Cd5S4Se in R3m, +1% biaxial strain in the (0001) plane, other dimensions held by PBEsol => electron band mass 0.09 m0